Simulation summary

With r2SCAN+rVV10, we obtain for the etch step (*C)3Si(OH) + H2O(g) + H2O(g) → (*C)2Si(OH)2 + *CH + H2O(g) (H2O breaking the Si-C back bond, with a second H2O as the proton's relay) on 4H-SiC(0001), with one OH on each top Si atom (0.98 nm² cell) (remark: on the hexagonally stacked one of this polytype's two terraces; the saddle covers only a later part of the step) a zero-point correction to the activation barrier (from the adsorbed state) of -0.12 eV and a zero-point correction to the transition-state energy (relative to the separated reactants) of 0.11 eV.
With PBE0-D3(BJ)/SMD//B3LYP-D4, we obtain for the aqueous oxidation of the Ge-Sn bond of GeH2(OH)-SnH3 (a cluster model of GeSn) by HO2⁻ (3 further explicit waters, etchant at 1 mol/L, an alternative to the lowest path found, multistep oxidation) (remark: this method missed its lab check; rough, as a constrained structure stands in for a saddle) a Gibbs energy barrier at 25 °C (largest rise from the reactants or any minimum reached first) of 59.7 kJ/mol.